Simulation summary

1. CoIr2Te6 (C2/m, monoclinic): DFT (r2SCAN) mean Bader basin volume V_Bader of Co 12.8 Å³, mean Bader basin volume V_Bader of Ir 20.4 Å³, mean Bader basin volume V_Bader of Te 26.5 Å³